Simulation summary

compound & space group & case & theory & remark & top zone-centre optical mode [cm-1] \\
\hline
strontium stannate (SrSnO$_3$) & No. 221 & at 20 GPa & rigid-ion Morse (force field) & without LO-TO splitting & 870 \\